* an isolated pair of neutral Sr and Sn atoms, lowest electronic state found, relative to the separate atoms: scalar-relativistic MP2 (remark: not checked against measurements) interaction energy (0.9 Å apart) 359.8 eV, interaction energy (1 Å apart) 231.7 eV, interaction energy (1.1 Å apart) 154.5 eV, interaction energy (1.2 Å apart) 105.5 eV, interaction energy (1.3 Å apart) 72.85 eV, interaction energy (1.4 Å apart) 50.58 eV
* S at the Σ5 (001) twist grain boundary in bcc Mo, interstitial, 1.01 solute atoms per nm²: PBEsol + Landauer transport (remark: the same calculation in r2SCAN missed its lab check on pure metals' clean boundaries; may not be converged) specific resistance added to the clean boundary's 0.050 fΩ m², specific resistance 1.12 fΩ m², mean electron reflection probability 58.9 %, Landauer conductance per area 0.5237 ×10¹⁵ S/m²
* reaction 2 Al(CH3)3(g) + 1/2 [CoCl2]2(g) + H2(g) → Co(s) + 2 Al(CH3)2Cl(g) + 2 CH4(g): r²SCAN+rVV10//rev-vdW-DF2 (remark: this method missed its lab check, putting depositions too far uphill) electronic reaction energy -4.11 eV, reaction free energy with each gas at 1 bar (200 °C) -3.98 eV, reaction free energy with each gas at 1 bar (300 °C) -4.00 eV, reaction free energy with each gas at 1 bar (400 °C) -4.00 eV
* β-Ga2O3 (space group C2/m), Fe on Ga's site next to interstitial H, charge +1, at a 6-fold site of Ga, Cs symmetry, atom: the defect's H, with 1 O as neighbours: r2SCAN meta-GGA single-atom (Einstein) wavenumber (stiffest axis, with all other atoms held) 2023 cm-1, single-atom (Einstein) wavenumber (middle axis, with all other atoms held) 1367 cm-1, single-atom (Einstein) wavenumber (softest axis, with all other atoms held) 1308 cm-1
* gas-phase dissociation In(dmae)⁺ → In⁺ + dmae, dmae: 2-dimethylaminoethoxo: ωB97M-V//ωB97X-D3(BJ) (remark: not checked against measurements) dissociation energy at 0 K 1.95 eV
* a free-standing (101) film of 2 cation layers cut from rutile (P42/mnm) TiO2, bare: r²SCAN+rVV10 (remark: not checked against measurements; the k-mesh can miss a band edge) ionisation energy (mean of both faces) 7.24 eV, electron affinity (mean of both faces) 4.38 eV, computed band gap (counting any surface states) 2.86 eV
* clean Si(001)-2×1, reaction SnH4(g) → SnH3* + H* (dissociative adsorption; SnH3 goes to the Ge atom and H to the Si atom) at neighbouring atoms of two dimers in one row (bare Si and bare Ge), 2.36 nm² cell: r²SCAN+rVV10 (remark: not checked against measurements) adsorption energy before reaction (negative if bound) -0.67 eV, reaction energy (from the separated reactants to the product) -2.11 eV
* CH3OH(ads) → CH3O(ads) + H(ads) on the Rh(211) surface: RPBE//rev-vdW-DF2 activation barrier from the adsorbed reactant 0.71 eV, energy of the transition state relative to the gas-phase reactant 0.51 eV
* HF2⁻-induced Si–Si bond breaking in water at a Si(OH)F-Si edge position of the H-passivated Si10 cage mimicking Si(100), 3 further explicit waters, etchant at 1 mol/L, associative path: r²SCAN-D4/SMD//B3LYP-D4 (remark: this method missed its lab check; the change with temperature is unreliable) log10 of the Eyring rate per bond in s⁻¹ (80 °C, 1 mol/L of etchant) 7.2
* amorphous SiO2 surface with an OH density of 4.1 nm⁻², reaction C6H12BO3* + H* → C6H13BO3 at a full inhibitor layer of pinacolborane (bound by HBpin + H* → BC6H12O2* + H2; 2.8 per nm²), 1.45 nm² cell: r²SCAN+rVV10 (remark: this method missed its lab check on layers' densities and losses; one patch of a glass that a learned potential made; the reference surface relaxed to a lower form; the slab has a lower form) activation barrier 1.79 eV, reaction energy (to the adsorbed products) 1.51 eV, reaction energy (to the separated products) 2.21 eV, desorption energy of the gaseous product 0.71 eV
* gas-phase dissociative ionization e⁻ + SiMe(NMe2)3 → SiMe(NMe2)2⁺ + NMe2 + 2 e⁻: PBE0-D3(BJ)//ωB97X-D3(BJ) (remark: not checked against measurements) thermochemical threshold energy at 0 K 9.15 eV
* isolated Tc⁰–Pb⁰ atom pair, lowest electronic state found: scalar-relativistic r²SCAN highest occupied orbital energy (0.9 Å apart) -4.83 eV, highest occupied orbital energy (1 Å apart) -4.93 eV, highest occupied orbital energy (1.1 Å apart) -4.82 eV, highest occupied orbital energy (1.2 Å apart) -4.56 eV, highest occupied orbital energy (1.3 Å apart) -4.36 eV, highest occupied orbital energy (1.4 Å apart) -4.22 eV
* ruthenium metal (Ru) (space group P6_3/mmc), Mo impurity on the (0001) surface, unreconstructed, with the A step (close-packed, with a square microfacet), on the vicinal (01-19) surface with terraces 10.5 Å wide on average, between A and B steps in turn, one Mo per 8.1 Å of step, with Mo in place of a top-layer Ru atom at the step's foot: DFT (PBEsol) (remark: converged only to about 0.04 eV) change in the work function from the clean surface's 0.01 eV
* freestanding (100)-oriented nonpolar Pbcn ZrO2 thin film with a thickness of 5 cation layers, indexed on a 5.0 × 5.6 × 5.2 Å cell, bare: one-shot HSE06 on r²SCAN+rVV10 orbitals and geometries (remark: not checked against measurements; the Pbcn crystal isn't quite a minimum; it may have no barrier to the lower form; only metastable; the k-mesh can miss a band edge) electron affinity (from the bulk band edge, mean of both faces) 2.30 eV
* otherwise H-covered Si(111), reaction Si2H6(g) → Si2H5* + H* (dissociative adsorption) at two neighbouring top atoms (bare Si and bare Si), 1.15 nm² cell: r²SCAN+rVV10 length of the new Si-Si bond in the product 2.35 Å, length of the new H-Si bond in the product 1.50 Å
* gas-phase dissociative ionization e⁻ + CoCl2(tmeda) → CoCl(tmeda) + Cl⁺ + 2 e⁻, tmeda: tetramethylethylenediamine: r²SCAN-D4//ωB97X-D3(BJ) (remark: not checked against measurements) thermochemical threshold energy at 0 K 17.25 eV
* gaseous SbCl2(SMe), name: dichloro(methanethiolato)antimony: ωB97M-V//ωB97X-D3(BJ) Sb 5p share of the extra electron's orbital in the relaxed anion 73 %, S 3p share of the extra electron's orbital in the relaxed anion 14 %, Cl 3p share of the extra electron's orbital in the relaxed anion 11 %, root-mean-square radius of the extra electron's orbital in the relaxed anion 2.0 Å
* tungsten silicide (WSi2) (space group I4/mmm), C11b structure, in uniaxial strain normal to (001), lateral lattice held: r2SCAN meta-GGA (remark: past the first instability in r2SCAN) stiffness of the softest long-wavelength acoustic wave (at 12% tensile strain) 65.0 GPa
* SiCl4 adsorbed on bare hexagonal La2O3(0001), coverage 0.83 per nm², reacted: split into SiCl3 (on La and O) and Cl (on La), 1 Si-Cl bond opened: RPBE-D3//r²SCAN+rVV10 (remark: not checked against measurements; other products may be lower) reactive adsorption energy from the gas (negative if exothermic) -2.17 eV
* single Mo atom adsorbed on Ti(0001) at a biaxial strain of −1.5%: DFT (PBEsol) (remark: the same calculation in r2SCAN+rVV10 missed its lab check on metal adatoms; the program warned about an electronic state; functionals disagree on its spin) adsorption energy from the free atom (negative if bound) -5.677 eV
* the gas-phase reaction [GaMe2(OMe)]2 → 2 GaMe2(OMe): a collision-limit estimate on PBE0-D3(BJ) (remark: not checked against measurements) log10 of an upper bound on the high-pressure rate constant in s⁻¹ (200 °C) 0.3, log10 of an upper bound on the high-pressure rate constant in s⁻¹ (300 °C) 3.7, log10 of an upper bound on the high-pressure rate constant in s⁻¹ (400 °C) 6.0
* bare TiN (100) substrate, C atom (bonded to 2 H and 2 C) of intact adsorbed EtCOOH, coverage 0.86 per nm²: PBEsol ΔSCF on r²SCAN+rVV10 geometries (remark: its lab check passed, but had no case like this; at best metastable, as a reacted form is lower; the hole is probably overscreened in this small cell; a charge-transfer final state, so the main line may lie higher) core-level C 1s binding energy (from the Fermi level, calibrated to one measured line) 286.89 eV
* F on O's site in amorphous In-Ga-Zn oxide (In:Ga:Zn = 3:2:1), at an O site originally bonded to In at 2.08 Å, In at 2.13 Å, In at 2.27 Å, Fermi level at the conduction band minimum, against ½F2 and ½O2: HSE06 (relaxed in HSE06) (remark: a learned potential made the glass; not checked against measurements; one site in one model) formation energy (charge +1) -1.26 eV, formation energy (charge -1) -0.45 eV
* moly disilicide (MoSi2), [3-31]-oriented step edge on the (110) face, C11b structure, unreconstructed, one layer high, from the vicinal (3 2 -3) surface with terraces 5.6 Å wide: LDA on rescaled PBEsol geometries (remark: such dipoles came out smaller than the few measured ones) step dipole moment per period (positive if it lowers the work function) -0.048 D
* gaseous HfH2Cl, name: chlorodihydridohafnium: binary-encounter-Bethe (BEB) theory on Hartree-Fock orbitals with an ωB97M-V threshold (remark: not checked against measurements; Hartree-Fock's electronic state may differ from DFT's) total electron-impact ionization cross section at 50 eV 8.60 Å², total electron-impact ionization cross section at 70 eV 8.74 Å², total electron-impact ionization cross section at 100 eV 8.24 Å², total electron-impact ionization cross section at 200 eV 6.28 Å², total electron-impact ionization cross section at 500 eV 3.58 Å², total electron-impact ionization cross section at 1000 eV 2.15 Å²
* disilicon dinitride oxide (Si2N2O) (space group Cmc2_1), O vacancy defect, charge +1, spin 1/2, about Cs symmetry, nucleus: O with 2 Si at 1.62 to 1.63 Å, 3.68 Å from the atom with the most spin, mean of 2 alike: DD-PBE0 on HSE06 geometries (remark: this charge is never the stable one) isotropic ¹⁷O hyperfine coupling a -2.97 MHz, axial ¹⁷O hyperfine coupling b (A∥ = a + 2b) -0.39 MHz, quadrupole coupling eQVzz/h of ¹⁷O -5.44 MHz, net spin on the atom (in its Voronoi cell) 0.002 electrons
* isolated He⁰–Al⁰ atom pair, lowest electronic state found, spin-unrestricted: scalar-relativistic LDA (remark: unlike r2SCAN's) net number of unpaired spins (0.4 Å apart) 1
* aluminium nitride (AlN) (space group P6_3mc), ordered alloy with Mg substituting for 1 of 8 Al atoms, wurtzite structure, neutral Al7MgN8 cell of symmetry P3m1, in tension along [0001], other stresses relaxed: r2SCAN meta-GGA magnetic moment (per 16-atom cell, at 0% tensile strain) 1 μB, magnetic moment (per 16-atom cell, at 1% tensile strain) 1 μB, magnetic moment (per 16-atom cell, at 2.5% tensile strain) 1 μB, magnetic moment (per 16-atom cell, at 5% tensile strain) 1 μB, magnetic moment (per 16-atom cell, at 7.5% tensile strain) 1 μB, magnetic moment (per 16-atom cell, at 10% tensile strain) 1 μB
* a-Si3N4 with 4.3 F/nm² and 4.3 NH/nm², reaction N-H* + MoCl5 → N-MoCl4* + HCl, 1.16 nm² cell: rev-vdW-DF2//r²SCAN+rVV10 (remark: r2SCAN+rVV10 missed its lab check on barriers; its edge-sharing tetrahedra may be unusually reactive; one patch of a glass that a learned potential made; the slab has a lower form) activation barrier (from the adsorbed state) 0.88 eV, transition-state energy (relative to the separated reactants) 0.05 eV
* wurtzite-phase GaN in which arsenic occupies 2.08% of the anion positions, stress-free, Ga48N47As cell, single domain: HSE06 hybrid DFT (remark: not checked against measurements) piezoelectric constant e33 0.73 C/m², piezoelectric constant e31 -0.39 C/m², piezoelectric constant e15 -0.28 C/m², piezoelectric constant e31,f of a clamped film -0.57 C/m²
* one Mo atom on free-standing graphene with a single C vacancy whose 3 rim atoms are replaced by N: RPBE on r²SCAN+rVV10 geometries (remark: the same calculation in r2SCAN+rVV10 missed its lab check) binding energy (at its deepest site, against the free atom, positive if bound) 3.64 eV, energy relative to the free atom (at the transition state for passing through) -1.21 eV, energy relative to an adatom on the pristine sheet (at its deepest site) -3.81 eV, energy relative to an adatom on the pristine sheet (at the transition state for passing through) -1.38 eV
* isolated He⁰–Cd⁰ atom pair, lowest electronic state found, the interaction energy over the bare nuclei's repulsion: scalar-relativistic r²SCAN (remark: not checked against measurements) screening function (1.3 Å apart) 0.00646, screening function (1.4 Å apart) 0.00491, screening function (1.5 Å apart) 0.00379, screening function (1.6 Å apart) 0.00296, screening function (1.8 Å apart) 0.00187, screening function (2 Å apart) 0.00120